Pt2Ni6GeSi7 in Pm, -2% biaxial strain in the (001) plane | DFT (PBE) | lattice parameter a: 5.213 Å | cell length b: 3.364 Å | unit cell dimension c: 11.84 Å | theoretical density: 8.093 g/cm³ | mean nearest-neighbour distance: 2.318 Å | minimum first-shell distance around Ge: 2.384 Å
CuIn2Sn2 in #15, [010] axis strained uniaxially by -4.5% | DFT (PBEsol) | lattice parameter a: 6.362 Å | cell length b: 11.27 Å | unit cell dimension c: 6.297 Å | theoretical density: 7.819 g/cm³ | mean nearest-neighbour distance: 2.704 Å | minimum first-shell distance around Sn: 2.676 Å